Formula  Functional  Minimum bond length from adsorbed-species carbon to surface tantalum [Å]  C-C bond length of the adsorbed species [Å]  Maximum C-H bond length within the adsorbate [Å]
CH3C adsorbed on N-terminated ε-TaN(10-11)  rev-vdW-DF2  2.19  1.52  1.11